First-principles data

At the r2SCAN+rVV10, from the optical spectrum level, BiHg$_2$Li$_5$ [P4/mmm] shows a plasma frequency of the conduction electrons of 5.50 eV.
At the r2SCAN, from the optical spectrum level, Ti$_2$O$_2$NI [P2$_1$/m] shows a plasma frequency of the conduction electrons of 3.34 eV.
At the PBE, from the optical spectrum level, BaAcIn6 [Fm-3m] (wavelength: 633, thickness: 10) shows a plasma frequency of the conduction electrons of 5.07 eV.
According to r2SCAN+rVV10, from the optical spectrum, 3R-Nb$_2$CS$_2$ has a plasma frequency of the conduction electrons of 3.97 eV.